ωB97M-V//ωB97X-D3(BJ) predicts that the gas-phase dissociative electron attachment e⁻ + InH(NMe3) → In(NMe3)⁻ (as loosely held pieces) + H (remark: not checked against measurements) has a thermochemical onset at 0 K of 2.65 eV.